Crystal	System	Method	Remark	Equilibrium trap charge state with EF at Ev of a-In3GaZn2O8 [e]	Thermodynamically stable charge state for EF at the a-In3GaZn2O8 CBM [e]
interstitial In near the a-HfO2/a-In3GaZn2O8 interface	5.3 Å into the amorphous HfO2 from interface 1, bonded to 6 O at charge +3, bonded to 1 Hf + 4 O at charge +1	TASK	one site in one model; shallow levels aren't counted; includes a wider rearrangement of the stack; the defect moves or rebonds away from this site; its depth differs with its charge	3	1
interstitial O near the a-Al2O3/a-In3GaZn2O8 interface	d = 1.4 Å from interface 2 (a-Al2O3 side), Al_1O_2 neighbour shell at q = +2, Al_3In_1 at q = -2	HSE06	one site in one model; shallow levels aren't counted; includes a wider rearrangement of the stack	1	-2